DFT results

| crystal | symmetry | system | method | remark | result |
|---|---|---|---|---|---|
| rock-salt MgO | - | Co_Mg, charge +2, spin 1/2, about D3d symmetry, nucleus: O with 6 Mg at 2.09 to 2.12 Å, 3.62 Å from the atom with the most spin, mean of 2 alike | HSE06 hybrid DFT | - | ¹⁷O A_iso -1.44 MHz; ¹⁷O anisotropic HFCC A_aniso (A∥ = A_iso + 2A_aniso) -0.68 MHz; quadrupolar coupling constant χ of oxygen-17 -0.09 MHz; Voronoi spin population of the atom 0.003 electrons; local p-channel spin population (PAW-sphere projection) 0.002 electrons |
| monoclinic ZrO2 | P21/c | Ta_Zr–Ga_Zr, charge +1, spin 1/2, about C1 symmetry, nucleus: O with 1 Ga at 2.15 Å and 2 Zr at 2.27 to 2.30 Å, with the most spin | DD-PBE0 on HSE06 geometries | a lower, rearranged state exists | ¹⁷O A_iso -45.1 MHz; ¹⁷O anisotropic HFCC A_aniso (A∥ = A_iso + 2A_aniso) -127 MHz; quadrupolar coupling constant χ of oxygen-17 -14.2 MHz; Voronoi spin population of the atom 0.871 electrons |
| m-HfO2 | - | Sr_Hf–S_O, charge +1, spin 1/2, on the O site with 3 Hf at a mean 2.08 Å, about C1 symmetry, nucleus: O with 1 S at 2.03 Å and 3 Hf at 2.15 to 2.21 Å, 2.03 Å from the atom with the most spin | DD-PBE0 on HSE06 geometries | this charge is never the stable one | ¹⁷O A_iso -50.1 MHz; ¹⁷O anisotropic HFCC A_aniso (A∥ = A_iso + 2A_aniso) -36.2 MHz; quadrupolar coupling constant χ of oxygen-17 -4.53 MHz; Voronoi spin population of the atom 0.217 electrons |
| antiferrodistortive SrTiO3 | - | Ru_Ti, charge +2, spin 1, about C1 symmetry, nucleus: O with 1 Ru at 1.91 Å, 1 Ti at 2.09 Å and 3 Sr at 2.75 to 2.79 Å, 1.91 Å from the atom with the most spin | HSE06 hybrid DFT | some of the distortion may be the host's own | ¹⁷O A_iso -5.92 MHz; ¹⁷O anisotropic HFCC A_aniso (A∥ = A_iso + 2A_aniso) 7.66 MHz; quadrupolar coupling constant χ of oxygen-17 -5.08 MHz; η 0.02; Voronoi spin population of the atom 0.178 electrons; spin-up minus spin-down s occupation in the atom's PAW sphere 0.003 electrons |
| corundum (Al2O3) | - | Ir_Al, charge +2, spin 1, about C1 symmetry, nucleus: O with 3 Al at 1.93 to 2.11 Å and 1 Ir at 1.94 Å, 1.94 Å from the atom with the most spin | HSE06 hybrid DFT | - | ¹⁷O A_iso -3.55 MHz; ¹⁷O anisotropic HFCC A_aniso (A∥ = A_iso + 2A_aniso) 5.00 MHz; quadrupolar coupling constant χ of oxygen-17 -4.17 MHz; η 0.65; Voronoi spin population of the atom 0.103 electrons; spin-up minus spin-down s occupation in the atom's PAW sphere 0.001 electrons |
| cubic Y2O3 | Ia-3 | Cl on O's site, charge 0, spin 1/2, about C1 symmetry, nucleus: O with 4 Y at 2.21 to 2.28 Å, 4.18 Å from the atom with the most spin | HSE06 hybrid DFT | - | ¹⁷O A_iso -14.5 MHz; ¹⁷O anisotropic HFCC A_aniso (A∥ = A_iso + 2A_aniso) -3.70 MHz; quadrupolar coupling constant χ of oxygen-17 -0.92 MHz; η 0.85; Voronoi spin population of the atom 0.067 electrons; spin-up minus spin-down s occupation in the atom's PAW sphere 0.002 electrons |
| ordered Hf0.5Zr0.5O2 | Pc | Y_Zr–Al_Hf, polar orthorhombic phase, Hf and Zr in alternate (001) planes, charge -1, spin 1/2, about C1 symmetry, nucleus: O with 2 Hf at 2.02 to 2.22 Å and 1 Zr at 2.18 Å, 2.59 Å from the atom with the most spin | HSE06 hybrid DFT | this charge is never the stable one | ¹⁷O A_iso -15.1 MHz; ¹⁷O anisotropic HFCC A_aniso (A∥ = A_iso + 2A_aniso) -12.5 MHz; quadrupolar coupling constant χ of oxygen-17 1.74 MHz; η 0.59; Voronoi spin population of the atom 0.071 electrons; spin-up minus spin-down s occupation in the atom's PAW sphere 0.002 electrons |
| rutile TiO2 | P42/mnm | Ir on Ti's site, charge +1, spin 1, about D2h symmetry, nucleus: O with 3 Ti at 1.94 to 1.98 Å, 4.57 Å from the atom with the most spin, mean of 8 alike | r²SCAN on HSE06 geometries | in a test radical the isotropic part was over 25% off the all-electron value | ¹⁷O A_iso -0.37 MHz; ¹⁷O anisotropic HFCC A_aniso (A∥ = A_iso + 2A_aniso) -0.47 MHz |